HSE06 hybrid DFT gives interstitial O near the interface of amorphous HfO2 on amorphous InGa3Zn2O8 (6.3 Å into the amorphous InGa3Zn2O8 from interface 1, bonded to 1 Ga + 1 O at charge +1, bonded to 1 Ga + 1 In + 2 Zn at charge -2) (remark: one site in one model; this method missed its lab check; includes rebonding) a vertical level above valence band of amorphous InGa3Zn2O8 (charge +1 to 0) of 3.40 eV, a relaxation energy after the vertical transition (charge +1 to 0) of 2.12 eV and a mass-weighted displacement ΔQ between the charge states (+1/0) of 11.8 amu^½ Å.